Simulation summary

Q: What does HSE06+D3 give for a sheet of Li2PdBr6 (P-31m) (2 layers)?
A: The electron affinity χ is 5.6 eV.

Q: What does rMS-RPBEl give for a (101̄1)-oriented surface of Hf₂CN₄ (#164) (14.2 Å film)?
A: The electron affinity χ is 2.6 eV.

Q: What does rMS-RPBEl give for the (010) surface of AgInHfS3 (Cmcm) (7.5 Å film)?
A: The electron affinity χ is 3.9 eV.

Q: What does HSE12s give for a (001)-oriented surface of Na₂TiO₃ (#15) (10.0 Å film)?
A: The electron affinity χ is 1.3 eV.